Computed values

Q: What does r2SCAN+rVV10 give for wurtzite GaN with Mg on 25% of the cation sites and Si on 25% of the cation sites (stress-free, one quasi-random Ga24Mg12Si12N48 cell, lowest unconstrained path found for polarization reversal in 48 formula units)?
A: The volume per cation at the transition state is 22.45 Å^3, the ratio of lattice constants c/a at the transition state is 1.631 and the calculated energy band gap (at the transition state) is 2.04 eV.

Task: estimate the ωB97M-V//ωB97X-D3(BJ) result for gaseous RhCp(CO)(PMe3) (name: carbonyl(cyclopentadienyl)(trimethylphosphine)rhodium).
Answer: cation relaxation energy (E<sub>relaxed</sub> − E<sub>neutral</sub> geometry) -0.40 eV

Task: estimate the transition-state theory on optB88-vdW//r2SCAN+rVV10 result for the reaction N-H* + Hf(NMe2)4 → N-Hf(NMe2)3* + HNMe2 (Hf(NMe2)4 = tetrakis(dimethylamido)hafnium) at a full inhibitor layer of dichlorodimethylsilane (bound by SiMe2Cl2 + H* → SiC2H6Cl* + HCl; 2.6 per nm²), less one molecule per cell, on amorphous Si3N4 with 4.3 NH2 and 4.3 NH per nm² (1.16 nm² cell, gas at 10 Pa) (remark: not checked against measurements; its edge-sharing tetrahedra may be unusually reactive; one patch of a glass that a learned potential made; the slab has a lower form; with estimated vibrations).
Answer: log10 of the site-normalised net rate (s⁻¹) at 150 °C, parallel reactions not considered -5.5, log10 of the site-normalised net rate (s⁻¹) at 250 °C, parallel reactions not considered -5.6 and log10 of the site-normalised net rate (s⁻¹) at 350 °C, parallel reactions not considered -5.7

Task: estimate the r2SCAN+rVV10 result for the reaction OctPO3H2 → C8H18O3P* + H* (by O-H scission, opening one of the surface's Si-O bonds; OctPO3H2 = octylphosphonic acid) on a-SiO<sub>2</sub> slab with 4.1 surface OH per nm² (simulation cell cross-section 2.90 nm²) (remark: one patch of a glass that a learned potential made; the slab has a lower form).
Answer: bond distance of the new H-O bond in the final state 0.97 angstrom and bond distance of the new O-Si bond in the final state 1.63 angstrom

Q: What does RPBE ΔSCF on r2SCAN+rVV10 geometries give for an F atom (bonded to 2 Mo of the surface; one of 2 alike) of reacted SF6 (split into F3S (on O) and 3 × F (on Mo)) on Mo(110) surface with a 1/2 ML (2×1) oxygen overlayer in threefold sites (surface concentration Γ = 0.89 nm⁻²) (remark: its lab check passed, but had no case like this; other products may be lower)?
A: The BE(F 1s) relative to the Fermi edge with single-line experimental calibration is 683.97 eV.

Task: estimate the ωB97M-V/SMD//B3LYP-D4 result for the aqueous-phase reaction of HF, aided by H<sub>3</sub>O⁺, with the silicon nitride model compound Si(NH<sub>2</sub>)F<sub>2</sub>-NHSiH<sub>3</sub> to break the Si–N bond (associative mechanism, 3 additional explicit waters, preformed etchant complex at 1 mol/L) (remark: this method missed its lab check; probably overstates the barrier, as another protonated group would leave first; ωB97M-V's Si-N barriers are far below those from measured etch rates).
Answer: gas-phase electronic contribution to the activation free energy at 25 °C 86.0 kJ mol⁻¹, continuum solvation contribution to the Gibbs energy of activation at 25 °C -27.6 kJ mol⁻¹, vibrational zero-point term in the activation Gibbs energy at T = 25 °C -7.2 kJ mol⁻¹, thermal enthalpy component of the free energy barrier at 25 °C 0.0 kJ mol⁻¹ and activation entropy term −TΔS‡ at 25 °C -1.1 kJ mol⁻¹

Q: What does HSE06 on r2SCAN geometries give for an O vacancy (charge +1; the missing O was bonded to 3 In; nearest metals In at 1.9 Å, In at 2.2 Å, In at 2.9 Å, Zn at 3.1 Å and Zn at 3.2 Å) in amorphous indium-zinc oxide (1:5 In:Zn) (remark: not checked against measurements; a learned potential made the glass; it may ionize in a larger cell; this form is never the stable one in HSE06)?
A: The overall ESR hyperfine broadening from In, Ga and H nuclei (standard deviation σ) is 236.8 mT, the standard deviation σ of the entire In, Ga and H hyperfine pattern in ESR after removing the nucleus with the largest contribution is 115.2 mT and the spin participation ratio (as a fraction of a cell of about 150 atoms) is 0.059.

Task: estimate the optB88-vdW//r2SCAN+rVV10 result for the reaction MoCl5 → MoCl4* + Cl* at a full inhibitor layer of 1,2,4-triazole (bound by triazole + OH* → C2H2N3* + H2O; 2.7 per nm²) on a-Al<sub>2</sub>O<sub>3</sub> slab with 7.2 surface OH per nm² (simulation cell cross-section 1.11 nm²) (remark: not checked against measurements; from a constrained structure, not a true saddle; one patch of a glass that a learned potential made; the slab has a lower form; the top may be a constrained point on the way into the layer).
Answer: transition-state energy referenced to the reactants at infinite separation -0.83 eV, activation energy from the adsorbed state 0.92 eV and inhibitor-induced shift in transition-state energy (inhibited minus uninhibited surface, each at its best site) 0.75 eV

Task: estimate the ωB97M-V/C-PCM//B3LYP-D4 result for hydrolytic cleavage of the gallium–phosphorus bond of the GaP model compound Ga(OH)<sub>2</sub>(H<sub>2</sub>O)-PH<sub>2</sub> by H<sub>3</sub>O⁺ in aqueous acid (no further explicit waters, etchant at 1 mol/L, hydrolysis) (remark: this method missed its lab check; the metal has fewer neighbors than in many solids, so may react far more easily than its film; the metal may hold too few waters; with so few waters the separated reactants lie too high, so the etchant seems too reactive; ωB97M-V's barriers on metals are below measured ones).
Answer: free energy of activation ΔG<sub>act</sub> (25 °C, max. rise from reactants or any prior minimum) 79.6 kJ mol⁻¹ and common logarithm of the transition-state theory (TST) rate per bond per second in 1 molar etchant at 25 °C -1.2

Task: estimate the optB88-vdW//rev-vdW-DF2 result for Al(C<sub>2</sub>H<sub>5</sub>)Cl* → AlCl* + C<sub>2</sub>H<sub>5</sub>* on Al-terminated Al<sub>3</sub>Ti(110) (remark: this method puts whole depositions too far uphill).
Answer: energy change of the surface reaction, each species adsorbed on its own 0.45 eV

Task: estimate the rev-vdW-DF2 result for cyclo[C(C)CHCHCHCH] adsorbed on the Ni-terminated (100) surface of δ-Ni<sub>2</sub>Si (lattice axes b < a < c).
Answer: smallest bond length between C of the adsorbate and Ni of the surface 1.85 angstrom, smallest bond length between C of the adsorbate and Si of the surface 2.08 angstrom and maximum C–C bond distance in the adsorbate 1.48 angstrom

Q: What does rev-vdW-DF2 give for an ordered monolayer of the thiol C12H26S (R-SH → RS* + ½ H2, R = dodecyl) on bare Ta(110) (3.72 molecules per nm², 2 per cell)?
A: The N<sub>gauche</sub> in the tails is 0 per cell, the ⟨N<sub>bonds</sub>⟩ (molecule–surface) is 4 per molecule and the average S–Ta bond length (molecule–surface) is 2.59 angstrom.

Task: estimate the PBEsol on r2SCAN geometries result for Si_Ti substitutional defect in amorphous Ti<sub>42</sub>C<sub>17</sub>N<sub>41</sub> (site-averaged) (remark: not checked against measurements; a learned potential made the glass; some hops end in hardly any well; sites were chosen for an easy hop of the host's atom).
Answer: migration energy for exchange with a neighbouring Ti vacancy 1.11 eV

Q: What does r2SCAN+rVV10 give for a free-standing (001) slab of polar orthorhombic (Pca21) ZrO<sub>2</sub> with 6 cation layers (polar axis c, with 2 × (OH⁻ added on the positive face and H⁺ added on the negative face) per 27 Å² cell, faces named by its polarization as cut) (remark: not checked against measurements; the film left that phase as it relaxed, and what it became depends on the search; rough, as the bare film leaves this phase)?
A: The energy of reaction of the pristine film with H<sub>2</sub>O, per charge pair formed on its faces (negative if exothermic) is -2.400 eV.

Task: estimate the rev-vdW-DF2 result for splitting of Ti(NH)F<sub>2</sub>* into TiF<sub>2</sub>* + NH* on the mixed nitrogen/titanium-terminated TiN(100) surface (remark: this method puts whole depositions too far uphill).
Answer: energy change of the surface reaction, each species adsorbed on its own 1.77 eV

Task: estimate the PBEsol on r2SCAN geometries result for an extra Li atom in amorphous Zn2SiO4 (Fermi level at mid-gap) (remark: not checked against measurements; a learned potential made the glass).
Answer: lowest-energy charge state 1 e

Task: estimate the r2SCAN meta-GGA result for an O atom (bonded to 1 In, 1 Ga and 2 Zn at 1.88 to 2.18 Å) in amorphous InGaZnO<sub>4</sub> quenched at 270 K/ps (defect-free, melt-quenched sample 3) (remark: such values missed their lab check; a learned potential made the glass).
Answer: NQCC C_Q for ¹⁷O 2.33 MHz and asymmetry parameter η of the electric field gradient tensor 0.54

Q: What does r2SCAN on r2SCAN+rVV10 geometries give for reacted HCl (split into Cl (on Hf) and H (on O)) on hydroxylated m-HfO<sub>2</sub>(-111) with terminal and bridging OH coverages of 2.3 and 2.3 nm⁻² (surface concentration Γ = 0.76 nm⁻²) (remark: other products may be lower)?
A: The vacuum-level shift upon adsorption (vs. the adsorbate-free surface) is 0.24 eV.

Task: estimate the B2GP-PLYP-D3(BJ)//ωB97X-D3(BJ) result for the gas-phase dissociation Rh(acac)(C2H4)2 → Rh(acac)(C2H4) + C2H4 (acac: acetylacetonato) (remark: not checked against measurements).
Answer: bond dissociation energy at 0 K 1.97 eV

Task: estimate the r2SCAN+rVV10 result for polar orthorhombic (Pca21) ZrO2 with Gd on 6.25% of the cation sites and compensating vacancies on 1.56% of the O sites (clamped to the polar phase's (001) plane at 0% biaxial strain, in its own lowest orientation, one quasi-random Zr30Gd2O63 cell).
Answer: CN_eff(Gd) 6.9, mean bond length around Gd 2.325 angstrom, CN_eff(Zr) 6.6, mean bond length around Zr 2.143 angstrom, CN_eff(O) 3.4 and mean bond length around O 2.148 angstrom

Task: estimate the HSE06+rVV10 on r2SCAN+rVV10 geometries result for single Al atom on freestanding 1H-WS<sub>2</sub> monolayer with two adjacent S column vacancies (four S atoms missing) (remark: the same calculation in r2SCAN+rVV10 missed its lab check).
Answer: E<sub>sheet</sub> + E<sub>free</sub> atom − E<sub>sheet</sub>+atom at the most stable site 3.13 eV, transition-state energy for penetration relative to the free atom -1.38 eV, lowest-energy-site energy with respect to an adatom on the pristine monolayer -1.97 eV and ΔE<sub>TS</sub> for passing through the sheet (ref. adatom on pristine sheet) -0.22 eV

Q: What does r2SCAN-D4//ωB97X-D3(BJ) give for the gas-phase dissociative electron attachment e⁻ + TaF4(OtBu) → TaF4 + OtBu⁻ (remark: not checked against measurements)?
A: The thermochemical onset at 0 K is 3.00 eV.

Task: estimate the r2SCAN+rVV10//rev-vdW-DF2 result for AlHBr<sub>2</sub> on the mixed aluminum/scandium-terminated Al<sub>3</sub>Sc (111) surface (remark: the same calculation in rev-vdW-DF2 missed its lab check on binding energies; some starts fell apart, so it may be short-lived).
Answer: harmonic ΔG<sub>ads</sub> at 200 °C, 10 Pa -0.73 eV, harmonic ΔG<sub>ads</sub> at 300 °C, 10 Pa -0.48 eV and harmonic ΔG<sub>ads</sub> at 400 °C, 10 Pa -0.24 eV

Task: estimate the PBE0-D3(BJ)//ωB97X-D3(BJ) result for I atom elimination from GaCl<sub>2</sub>I upon gas-phase electron capture to leave the GaCl<sub>2</sub>⁻ anion (remark: not checked against measurements).
Answer: thermochemical onset at 0 K -0.08 eV